crystal; space group; method; result; experimental value
In3O6Sc; Pc, monoclinic; r²SCAN; "density 6.626 g/cm³; mean distance to the nearest neighbour 2.121 Å; lattice constant a 5.481 Å; lattice constant b 5.589 Å; lattice constant c 9.642 Å; β of the conventional cell 124.5 °"; -
Al3InPAs3; Amm2; GGA-PBEsol; "density 3.992 g/cm³; mean distance to the nearest neighbour 2.434 Å; lattice constant a 4.057 Å; lattice constant b 8.089 Å; lattice constant c 11.45 Å; mean distance from In to its 4 nearest neighbours 2.564 Å"; -
BrCl5CsPdRb; Imm2, orthorhombic; r²SCAN; "density 3.625 g/cm³; mean distance to the nearest neighbour 2.634 Å; lattice constant a 7.247 Å; lattice constant b 7.317 Å; lattice constant c 10.05 Å; mean distance from Cl to its nearest neighbour 2.339 Å"; -
tin diselenide; Fd-3m, cubic; GGA-PBE; "density 5.434 g/cm³; mean distance to the nearest neighbour 2.751 Å; lattice constant a 11.06 Å; mean distance from Se to its 3 nearest neighbours 2.751 Å"; SnSe2 (trigonal, P-3m1): density 6.01 g/cm³
CoMo2W; C2/m, monoclinic; GGA-PBEsol; "density 12.62 g/cm³; mean distance to the nearest neighbour 2.557 Å; lattice constant a 5.335 Å; lattice constant b 8.403 Å; lattice constant c 5.353 Å; β of the conventional cell 107.7 °"; -
Bi2Cs5SbSr2; I4mm, tetragonal; GGA-PBE; "density 4.402 g/cm³; mean distance to the nearest neighbour 3.804 Å; lattice constant a 6.051 Å; lattice constant c 28.42 Å; mean distance from Sb to its 4 nearest neighbours 3.431 Å; mean distance from Bi to its 4 nearest neighbours 3.806 Å"; -
SnSi2Ge3; Cmc21; GGA-PBEsol; "density 4.663 g/cm³; mean distance to the nearest neighbour 2.432 Å; lattice constant a 12.07 Å; lattice constant b 6.976 Å; lattice constant c 6.642 Å; mean distance from Si to its 4 nearest neighbours 2.401 Å"; -
GaYAlN3; C2/m; GGA-PBEsol; "density 5.886 g/cm³; mean distance to the nearest neighbour 2.110 Å; lattice constant a 16.24 Å; lattice constant b 3.143 Å; lattice constant c 5.303 Å; β of the conventional cell 108.4 °"; -